According to r²SCAN on r²SCAN+rVV10 geometries, a slab model of the tetragonal Hf$_{0.5}$Zr$_{0.5}$O$_2$ (100) surface (P42/nmc, free-standing, 3 cation layers) (Miller indices referred to a 3.6 × 3.6 × 5.2 Å cell, alternating Hf and Zr planes, clean surface) (remark: not checked against measurements; the film left that phase as it relaxed, and what it became depends on the search) has a magnitude of the vacuum-level step across the film of 0.43 eV.
At the r2SCAN meta-GGA level, the recoil ejection of GeCl from the surface of pristine Ge(100) in the p(2×2) buckled-dimer reconstruction after an uptake of 6.3 Cl atoms nm⁻² (whole GeCl group kicked along the outward surface normal, 3 Ge–Ge bonds to the surface, group's Ge atom 2.03 Å below the topmost atom, 1.28 nm² cell, 0 K) (remark: Bader's method divides the host's own bonds unreliably) shows an initial Bader charge of the Ge recoil atom of 0.48 e and a mean partial charge from Bader analysis on the germanium attached to it before momentum transfer of 0.15 e.
At the r2SCAN meta-GGA level, Si on B's site next to interstitial H in cubic BAs (F-43m) (charge 0, C3v symmetry, atom: the defect's H, with 1 Si as neighbours) shows a largest principal self-force constant with all other atoms frozen of 13.3 eV/Å², a second-largest eigenvalue of the single-atom Hessian (all other atoms frozen) of 4.42 eV/Å², a minimum principal value of the onsite force-constant tensor Φ$_{ii}$ (all other atoms clamped) of 4.41 eV/Å² and an E$_{ZP}$(H) − E$_{ZP}$(D) in the harmonic approximation of 73 meV.
At the r²SCAN+rVV10//rev-vdW-DF2 level, dmap dissociation from adsorbed AlH$_2$(dmap) on Al-terminated Ni$_2$Al$_3$(10$\bar{1}$1) (dmap: 1-dimethylamino-2-propoxide) (remark: this method puts whole depositions too far uphill) shows a surface reaction energy ΔE, each adsorbate in its own cell of 0.37 eV.
At the r²SCAN+rVV10 level, the reaction Cl(g) → Cl(surface) on initially bare In0.5Ga0.5As(110), after adsorbing 1.4 Cl per nm² (1.46 nm² cell) (remark: this method missed its lab check on metals; a rebuilt layer, which a real surface needn't reach; the alloy is an ordered stand-in) shows an integral reaction energy at this coverage, averaged from zero coverage of -3.10 eV.
According to PBEsol ΔSCF on r²SCAN+rVV10 geometries, an F atom (bonded to Ga of the surface; F-surface Ga 1.78 Å) of reacted NF3 (split into N2 (with N from the slab, on Ga) and 3 × F (on Ga)) on clean (10$\bar{1}$0)-oriented GaN surface (1.01 nm⁻² coverage) (remark: its lab check passed, but had no case like this; other products may be lower) has a F 1s core-level binding energy (CLBE, from the surface's pre-adsorption vacuum level, aligned to one measured peak) of 688.32 eV.
At the PBEsol (partly with r²SCAN force constants) + T-matrix level, Sc on C's site in 4H-SiC (P63mc) (4H polytype, hexagonal (h) C site, charge +3, 2 unpaired electrons, Sc relaxed off the site, like an interstitial beside a vacancy) (remark: not checked against measurements; the defect's scattering is probably a little low; a charged defect's resonance can depend on the cell's size; leaves out scattering by the defect's spin or reorientation; from a small supercell, whose images affect the defect strongly) shows a minimum resonant phonon-scattering frequency, sharp or broad, from the phase shifts δ(ω) of 4.2 THz.
According to RPBE on r²SCAN geometries, a Cu dopant on a Pt site in Al$_2$Pt (Fm$\bar{3}$m) (Δμ$_i$ ≤ 0 and vacancy E$_f$ ≥ 0 as the only bounds on the rich limits, no limits from other compounds) (remark: not checked against measurements) has a heat of solution of bulk copper at the Pt-rich limit of 2.09 eV and a heat of solution of bulk copper at the Al-rich limit of -0.55 eV.
According to r2SCAN meta-GGA, an In atom (bonded to 5 O; 2.95 Å from the defect) at an O vacancy holding two H (charge 0; as two H on metals; the missing O was bonded to 2 In and 1 Zn; nearest metals Zn at 1.9 Å, In at 2.2 Å, In at 2.4 Å, Zn at 3.2 Å and In at 3.4 Å) in amorphous In-Zn oxide (In:Zn = 5:1) (remark: such values missed their lab check, which had only other elements; a learned potential made the glass; the structure isn't a minimum in HSE06) has a ¹¹⁵In NMR quadrupolar coupling parameter C_Q of -155 MHz and an EFG asymmetry parameter η of 0.89.
According to RPBE ΔSCF on r²SCAN+rVV10 geometries, a surface W atom (bonded to 2 O and 10 W, and to C of the adsorbate; 1.1 Å below the adsorbate-free surface's top heavy atom) beside the adsorbed product of the step InMe3 → InMe2* + Me* on W(110) with half a monolayer of O adsorbed at three-fold hollows in a (2×1) pattern (0.88 nm⁻² coverage) (remark: its lab check passed, but had no case like this; the product may have lower forms) has a W 4f7/2 core-level binding energy relative to E$_F$ (calibrated against one experimental peak) of 31.84 eV and a W 4f7/2 binding energy shift relative to the substrate peak of 0.45 eV.
At the DFT (PBEsol) level, an ordered alloy with B substituting for 1 of 4 Al atoms in AlN (P6$_3$mc) (wurtzite structure, neutral Al3BN4 cell of symmetry Cm, B fills whole (0001) planes, in tension along [0001], other stresses relaxed) (remark: the cell distorts with no load, and only one orientation of that was followed; B has broken a bond, so the cell is no longer wurtzite) shows a σ$_{true}$ at 1% tensile strain of 3.89 GPa, a σ$_{true}$ at 2.5% tensile strain of 9.96 GPa, a σ$_{true}$ at 5% tensile strain of 20.3 GPa, a σ$_{true}$ at 7.5% tensile strain of 30.0 GPa, a σ$_{true}$ at 10% tensile strain of 38.5 GPa and a σ$_{true}$ at 12.5% tensile strain of 45.6 GPa.
At the DFT-LDA level, a 5-layer stack of InSe in AbbA BccB CaaC BccB AbbA stacking (stacking written from the bottom layer up, anion sites capitalized) (remark: not checked against measurements; the LDA lacks long-range dispersion) shows an interlayer binding energy per interface of 10.20 meV/Å².
According to ωB97X-D3(BJ), the gas-phase silylation Ni(CH2CHCH2)Cp + Si2Cl6 → Ni(SiCl3)Cp + SiCl3CH2CHCH2 has a Si-C distance (new bond, second product) of 1.85 Å, a Mayer bond order of the second product's new silicon–carbon bond of 1.10 and a partial atomic charge of silicon in the second product (Hirshfeld method) of 0.36 e.
According to rev-vdW-DF2, iodine atom on rhodium (111) at a Me-amd precoverage of 2.5 per nm² (1.57 nm² cell, Me-amd: N,N'-dimethylacetamidinate) (remark: this method missed its lab check on clean surfaces) has an adsorption energy ΔE$_{ads}$ (exothermic negative) of -3.43 eV.
According to RPBE//r²SCAN+rVV10, the etch step (*O)2SiF2 + HF(g) + H2O(g) → (*O)SiF3 + *OH + H2O(g) (HF breaking the Si-O back bond, with H2O as the proton's relay; once the site has reacted with 1 HF) on low-cristobalite SiO$_2$(101) with 4.9 NH$_2$ per square nanometre (in-plane cell area of 1.63 nm²) (remark: not checked against measurements; the surface is metastable, as it has a lower form) has an E(slab with both reactants co-adsorbed) − E(slab) − ΣE(isolated molecules) of -0.72 eV, a net energy change from isolated reactants to isolated products of 0.17 eV, a reaction energy from separated reactants to separated products at the most favorable site found of -0.27 eV and an E(adsorbed products) − E(separated reactants) of -0.03 eV.
At the HSE06 on r²SCAN geometries level, C_P substitutional defect at a 30° Shockley partial with In core in InP (F$\bar{4}$3m) (Burgers vector 1/6⟨112⟩, line along ⟨110⟩, glide plane (111), core structure: glide set, with its core atoms paired along the line, one defect per 16.7 Å of line) (remark: not checked against measurements; includes the potential of a charged line, which depends on the cell) shows a charge transition level ε(+1/-1) at the dislocation core, relative to the bulk VBM of 1.17 eV.
According to HSE06 hybrid DFT, a Rh dopant on a Si site in beta-Si$_3$N$_4$ (charge 0, spin 1/2, about Cs symmetry, nucleus: N with 2 Si at 1.73 Å and 1 Rh at 2.00 Å, 2.0 Å from the atom with the most spin) has an isotropic ¹⁴N hfcc of 0.86 MHz, a ¹⁴N anisotropic hyperfine constant b (A∥ = a + 2b) of 3.52 MHz, a quadrupolar coupling constant C$_Q$ for nitrogen-14 of -3.26 MHz, an EFG asymmetry parameter η of 0.75, a site spin magnetisation (Voronoi-cell integration) of 0.055 electrons and an atomic s spin population ρ$_s$ (PAW sphere) of 0.001 electrons.
At the r²SCAN+rVV10 level, polar o-ZrO$_2$ with 6.25% of the cations replaced by Er and 1.56% of the O sites left vacant as compensation ((111) layer under equibiaxial strain of 0%, one Zr$_{30}$Er$_2$O$_{63}$ special quasi-random cell, domain-wall-free switching with interchange of spacer and polar sublayers) shows an average relative displacement of anions and cations on polarization reversal of 0.528 Å and an effective anion charge averaged over the switching path of -1.97 e.
At the r2SCAN meta-GGA level, Ru migration along the Σ5 (310)[001] symmetric tilt grain boundary in fcc Cu (remark: this method missed its lab check) shows a Q ∥ [001] (incl. any defect formation) of 1.39 eV.
According to HSE06 on r²SCAN geometries, a Ga atom (bonded to 4 O and 1 H; to 5 O without the defect; 1.98 Å from the defect) at an O vacancy with one H 2.4 Å away (charge -1; as H on metal; the missing O was bonded to 3 Ga; the metals nearest to the vacant site are Ga at 1.4 Å, Zn at 2.0 Å, Ga at 2.3 Å, Zn at 3.0 Å and Ga at 3.2 Å) in amorphous In-Ga-Zn oxide (In:Ga:Zn = 1:2:1) (remark: such values missed their lab check; a learned potential made the glass; metals trap two of the electrons, and in HSE06 such forms are almost never as stable as charge +1) has a NQCC C_Q for Ga-71 of -21.4 MHz.
According to HSE06 hybrid DFT, oxygen vacancy near the GeO$_2$/Ge(001) interface (distance from interface 1 into the amorphous GeO$_2$: 0.4 Å) (remark: one site in one model; one charge is only metastable; this method missed its lab check) has a (+2/+1) charge transition level above the Ge VBM of -0.17 eV, a (+2/0) charge transition level above the Ge VBM of -0.30 eV, a (+1/0) charge transition level above the Ge VBM of -0.42 eV, a (0/-1) charge transition level above the Ge VBM of 1.01 eV and a (0/-2) charge transition level above the Ge VBM of 0.78 eV.
According to rev-vdW-DF2, the reaction Ir(cod)(Cp)* → Ir(cyclo[CCH2CH2CHCHCH2CH2CH])(Cp)* + H* on Ir(111) precovered with 7.4 O per nm² (1.61 nm² cell, cod: 1,5-cyclooctadiene) (remark: this method missed its lab check on clean surfaces' barriers; the barrier may be too high, as the path starts above the reactants' lowest state) has a transition-state energy relative to the adsorbed reactant of 1.44 eV and a ΔE$_{TS}$ relative to the clean surface (gas-phase reference for both) of 0.79 eV.
According to ωB97M-V//ωB97X-D3(BJ), the gas-phase ligand-exchange reaction WH$_3$F$_3$ + AlH$_3$ → WH$_4$F$_2$ + AlH$_2$F (remark: not checked against measurements) has a ΔH of reaction at 298 K of -64.5 kJ/mol, a Gibbs free energy of reaction at 100 °C and 1 bar of -66.7 kJ/mol, a Gibbs free energy of reaction at 200 °C and 1 bar of -67.2 kJ/mol, a Gibbs free energy of reaction at 300 °C and 1 bar of -67.7 kJ/mol and a Gibbs free energy of reaction at 400 °C and 1 bar of -68.1 kJ/mol.
According to PBEsol on HSE06 geometries, Mg on B's site next to a vacancy of N in BN (F-43m) (charge +1, spin 1/2, about C3v symmetry, nucleus: B with 4 N at 1.54 to 1.61 Å, 2.37 Å from the atom with the most spin, mean of 6 alike) has an isotropic component of the boron-11 hyperfine interaction of 4.99 MHz, an axial part b of the boron-11 hyperfine tensor (where A∥ = a + 2b) of 1.01 MHz, a boron-11 quadrupole coupling constant (QCC) of 0.76 MHz and a site spin magnetisation (Voronoi-cell integration) of 0.008 electrons.
According to r²SCAN+rVV10, a 4-atom Sb cluster on hydroxylated monoclinic HfO2(-111), with 2.3 terminal OH and 2.3 bridging OH per nm² (lowest flat-lying form) (remark: the flat form isn't level) has a min. d(Sb–Sb), intracluster of 2.75 Å, a distance to the nearest surface O atom of 2.22 Å, a total Bader charge of the cluster of 0.15 e, a net spin magnetisation of the cluster by Hirshfeld partitioning of 0.0 μ_B and a binding energy of the cluster to the surface, relative to the free cluster in the same frozen geometry (positive if bound) of 1.92 eV.
At the HSE06+D3(BJ)//r²SCAN+rVV10 level, an isolated Ru adatom on H-terminated Si(100)-(2×1) (one H per dimer atom) (remark: the same calculation in r2SCAN+rVV10 missed its lab check on metal adatoms; the adatom is metastable, as it's lower once it enters or rearranges the surface; it lies within the top layers, so is no ordinary adatom; functionals disagree on its spin) shows an adatom adsorption energy, E$_{ads}$ = E(slab+atom) − E(slab) − E(atom) of -4.167 eV.
At the DD-RSH-CAM level, H in an interstitial position in Zn$_7$MgSe$_8$ (F$\bar{4}$3m) (chemically ordered alloy) (remark: a lower state may be missing; this method missed its lab check) shows a (+/-) transition level above the valence band of 2.03 eV and a (+/-) transition level below the conduction band of 1.17 eV.
According to HSE06 hybrid DFT, the •Si≡Si3 defect near the HfO$_2$/Si(001) interface (0.6 Å into the Si from interface 1, the upper (001) face of Si against HfO2, total charge 0, reaction: Si-H + H′2 → Si-H′ + HH′) (remark: one path at one site in one model; an end point may not be fully relaxed; this method missed its lab check) has an IS energy vs. isolated neutral passivated site + H$_2$(g) of 0.37 eV and an E$_{FS}$ relative to isolated neutral passivated site + H$_2$(g) of 0.46 eV.
At the HSE06 hybrid DFT level, vacant O site in amorphous Ga–Sn–Zn oxide (Ga:Sn:Zn = 1:2:4) (per-site values, averaged) (remark: a learned potential made the glass; probably too shallow; leaves out levels buried in the valence band, so may be too shallow; some of its traps are shallow in r2SCAN, and may ionise in a larger cell) shows an ε$_{def}$ − E$_{CBM}$ (occupied Kohn-Sham level), q = 0 of -1.32 eV.
According to RPBE, Pt migration by the vacancy mechanism in hcp Co (P63/mmc) (path: the lowest for long-range travel, on Co's site, paired with a vacancy of Co) has a diffusion barrier of 1.06 eV.
According to r²SCAN on r²SCAN+rVV10 geometries, the reaction Si-C + HBr → Si-Br + H-C of one molecule with one Si-C bond in hydrogenated amorphous silicon carbide (a-SiC:H, 42 at.% H, Si$_{40}$C$_{44}$H$_{60}$ cell) (site picked for a low product: 1.89 Å bond, attacked Si coordinated by 4 C, leaving C coordinated by 1 H and 3 Si at 84°, 113°, 116° to the bond) (remark: barely checked against measurements; the glass is a bond-switching model; probably about 0.2 eV too low, to judge by coupled cluster on molecules) has a ΔE‡ (relative to the separated gas molecule and glass) of 1.98 eV and a barrier to reaction from the molecule's energetically most favourable state beside the bond of 1.34 eV.
At the rev-vdW-DF2 level, an ordered monolayer of the carboxylic acid C5H10O2 (R-COOH → RCOO* + ½ H2, R = butyl) on bare RuAl(110) (5.32 molecules per nm², 2 per cell) (remark: this kind of calculation missed its lab check; r2SCAN+rVV10's magnetism here may be an artefact; such changes were mostly too negative) shows a work function change upon coating of -1.60 eV.